Computed values

Within r²SCAN on r²SCAN+rVV10 geometries, a surface O atom (bonded to 2 Hf; accepting an H bond from N; 1.4 Å below the adsorbate-free surface's top heavy atom) beside reacted Sn(NMe2)4 (turned into C8H25N4Sn (with H from the slab, on Hf and O)) on non-crystalline HfO2 carrying 6.7 OH per nm² of surface (adsorbed at a surface density of 0.84 × 10¹⁴ per cm²) (remark: one small patch, and a learned potential made the glass; other products may be lower) is found to have an initial-state Bader charge of O (no core hole) of -1.26 e and a Bader charge on O in the core-hole state, including the charge of the hole of -0.76 e.